Simulation summary

| crystal | system | theory | remark | result |
|---|---|---|---|---|
| low-density amorphous structure of InGaZnO4 at 4.75 grams per cubic centimetre | In atom (bonded to 5 O; 2.72 Å from the defect) at interstitial H (charge +1; as a hydroxyl; nearest metals Ga at 2.4 Å, In at 2.7 Å, Zn at 2.9 Å, In at 2.9 Å and Zn at 3.2 Å) | HSE06 on r2SCAN geometries | such values missed their lab check, which had only other elements; a learned potential made the glass | ¹¹⁵In NQCC (C_Q) -222 MHz |
| amorphous In-Ga oxide (In:Ga = 3:1) | In atom (bonded to 5 O at 2.08 to 2.31 Å), defect-free, quenched sample 3 | HSE06 on r2SCAN geometries | such values missed their lab check, which had only other elements; a learned potential made the glass | ¹¹⁵In NQCC (C_Q) -324 MHz |
| amorphous In-Ga mixed oxide with a molar In-to-Ga ratio of 1:2 | In atom (bonded to 5 O at 2.10 to 2.20 Å), quenched structure 1, no defects | r2SCAN with semicore states | such values missed their lab check, which had only other elements; a learned potential made the glass | ¹¹⁵In NQCC (C_Q) 162 MHz |
| amorphous In-Zn mixed oxide with a molar In-to-Zn ratio of 1:5 | In atom (neighbours O at 2.12, 2.16, 2.19 and 2.32 Å; H at 1.82 Å; nearest metal Zn at 3.06 Å; 1.82 Å from the defect) at an O vacancy holding one H (charge +1; as H on metal; the missing O was bonded to 3 In; nearest metals In at 2.1 Å, In at 2.2 Å, In at 2.9 Å, In at 3.5 Å and Zn at 3.6 Å) | HSE06 on r2SCAN geometries | such values missed their lab check, which had only other elements; a learned potential made the glass | ¹¹⁵In NQCC (C_Q) 301 MHz; electric-field-gradient (EFG) asymmetry η 0.67 |